Calculated properties

| Compound | Case | Method | Remark | Harmonic free energy of adsorption at 10 Pa (200 °C) [eV] | Harmonic free energy of adsorption at 10 Pa (300 °C) [eV] | Harmonic free energy of adsorption at 10 Pa (400 °C) [eV] |
|---|---|---|---|---|---|---|
| CH3C(CH2)CH3 adsorbed on Al-terminated Ni2Al3(10-11) | - | optB88-vdW//rev-vdW-DF2 | the same calculation in rev-vdW-DF2 missed its lab check on binding energies | -0.26 | 0.01 | 0.28 |
| Rh(acac)(cod) adsorbed on Rh(100) | acac: acetylacetonate, cod: 1,5-cyclooctadiene | rev-vdW-DF2 | this method missed its lab check on binding energies; some starts fell apart, so it may be short-lived | -1.81 | -1.48 | -1.17 |